monoclinic Ga$_4$NAsPSb in C2; DFT-r2SCAN; hole conductivity effective mass (directional harmonic mean) 0.224 m_e; Ga$_4$NAs$_2$Sb–Ga$_4$NP$_2$Sb mixing energy (I-42m endmembers as reference) 0.372 meV/atom
RhTeBr in C2/m, sheet, 2 layers; DFT (LDA); hole conductivity effective mass (directional harmonic mean) 1.799 m_e
CsRb3Tl2Cl10 in Pmm2; optB88-vdW (remark: doubtful); hole conductivity effective mass (directional harmonic mean) 1.995 m_e
trigonal Pb$_5$SrTe$_6$ in P-31m; DFT-r2SCAN; hole conductivity effective mass (directional harmonic mean) 0.247 m_e; arithmetic mean of the Voigt and Reuss shear moduli 20.53 GPa; modulus of elasticity (Hill average) 52.58 GPa; SrTe–PbTe mixing energy (P63/mmc endmembers as reference) 1.974 meV/atom; ν$_{VRH}$ 0.280; longitudinal wave speed c$_L$ in a polycrystal 3.041 km s⁻¹
La2GeI2 in R-3m, sheet, 2 layers; r2SCAN+D3(BJ)-ATM (remark: doubtful); hole conductivity effective mass (directional harmonic mean) 0.435 m_e
tetragonal In$_2$Al$_3$LiS$_4$Se$_4$ in P-4; DFT-r2SCAN (remark: doubtful: two programs disagree under PBEsol); hole conductivity effective mass (directional harmonic mean) 1.433 m_e
monoclinic ordered MgAl$_{0.5}$Ga$_{1.5}$GeN$_4$ in Cm; DFT-r2SCAN (remark: doubtful); hole conductivity effective mass (directional harmonic mean) 0.743 m_e
Bi3As5Se12 in Pm; DFT-PBEsol; hole conductivity effective mass (directional harmonic mean) 0.387 m_e
monoclinic SnCd$_2$Cs$_2$Te$_4$ in C2/m; DFT-PBEsol; hole conductivity effective mass (directional harmonic mean) 0.784 m_e; arithmetic mean of the Voigt and Reuss shear moduli 12.24 GPa; modulus of elasticity (Hill average) 30.81 GPa; ν$_{VRH}$ 0.259; longitudinal wave speed c$_L$ in a polycrystal 2.589 km s⁻¹
tetragonal HfGeO$_4$ in P4/nbm; DFT (LDA) (remark: doubtful); hole conductivity effective mass (directional harmonic mean) 1.952 m_e
orthorhombic Ag$_3$BrI$_2$ in Imm2; DFT-r2SCAN; hole conductivity effective mass (directional harmonic mean) 0.553 m_e
orthorhombic Bi$_2$PtRbCs in Cmcm; DFT-r2SCAN (remark: doubtful); hole conductivity effective mass (directional harmonic mean) 0.981 m_e
Cd4HgS3Se2 in Imm2; DFT (LDA); hole conductivity effective mass (directional harmonic mean) 0.135 m_e
CsRbHCl in R3m; DFT-r2SCAN (remark: doubtful); hole conductivity effective mass (directional harmonic mean) 6.661 m_e
Ca2HFBrCl in No. 24; MVS (remark: doubtful); hole conductivity effective mass (directional harmonic mean) 1.553 m_e
rhombohedral CaSrNCl in R3m; HISS (remark: doubtful); hole conductivity effective mass (directional harmonic mean) 2.796 m_e
K4TlInCl6 in C2/m; DFT-PBEsol (remark: doubtful); hole conductivity effective mass (directional harmonic mean) 1.023 m_e
monoclinic Au$_6$CsFrSe$_4$ in C2/m; DFT-PBEsol; hole conductivity effective mass (directional harmonic mean) 0.433 m_e; arithmetic mean of the Voigt and Reuss shear moduli 5.88 GPa; modulus of elasticity (Hill average) 15.28 GPa; FrAu$_3$Se$_2$–CsAu$_3$Se$_2$ mixing energy (P-3m1 endmembers as reference) 0.168 meV/atom; ν$_{VRH}$ 0.299; longitudinal wave speed c$_L$ in a polycrystal 1.548 km s⁻¹
ordered GaSe$_{0.5}$S$_{0.5}$, two-dimensional (2D) nanosheet; GLLB-SC (remark: doubtful); hole conductivity effective mass (directional harmonic mean) 3.096 m_e
hexagonal PbAt$_2$ in P6$_3$mc, two-dimensional (2D) nanosheet, number of layers: 4; rVV10; hole conductivity effective mass (directional harmonic mean) 2.446 m_e
palmierite-type V$_2$Sr$_3$O$_8$; DFT (LDA); hole conductivity effective mass (directional harmonic mean) 2.034 m_e
monoclinic Ga$_2$Al$_2$In$_2$Te$_5$Se in Cm; MS-B86bl; hole conductivity effective mass (directional harmonic mean) 0.471 m_e
Al2SeSTe in No. 9; WC (remark: doubtful); hole conductivity effective mass (directional harmonic mean) 1.600 m_e
monoclinic Bi$_2$Cs$_4$O$_5$ in Cm; SCAN+rVV10 (remark: doubtful); hole conductivity effective mass (directional harmonic mean) 3.910 m_e
orthorhombic SiP$_2$ in Pnma, two-dimensional (2D) nanosheet, number of layers: 2; rVV10; hole conductivity effective mass (directional harmonic mean) 2.744 m_e
Cu2MgSiTe2S2 in No. 31; DFT-r2SCAN (remark: doubtful); hole conductivity effective mass (directional harmonic mean) 0.727 m_e
monoclinic Al$_2$InSe$_3$ in C2/m; rev-vdW-DF2; hole conductivity effective mass (directional harmonic mean) 1.216 m_e
rhombohedral SnIn$_2$SrO$_6$ in R-3; HISS+SOC (remark: doubtful); hole conductivity effective mass (directional harmonic mean) 1.620 m_e
Pb3S2I2 in C2/m; DFT-r2SCAN; hole conductivity effective mass (directional harmonic mean) 0.410 m_e
triclinic CrSr$_2$BaF$_8$ in P-1; PBEsol+SOC (remark: doubtful); hole conductivity effective mass (directional harmonic mean) 7.501 m_e
orthorhombic Li$_2$KSb in Pmmn; DFT-PBEsol; hole conductivity effective mass (directional harmonic mean) 0.343 m_e; arithmetic mean of the Voigt and Reuss shear moduli 11.69 GPa; modulus of elasticity (Hill average) 28.69 GPa; maximum zone-centre phonon frequency ω$_{max}$ of the modelled cell 398.2 cm^-1; ν$_{VRH}$ 0.227; longitudinal wave speed c$_L$ in a polycrystal 3.501 km s⁻¹
Hf3S5Se in Cm; rev-vdW-DF2; hole conductivity effective mass (directional harmonic mean) 0.317 m_e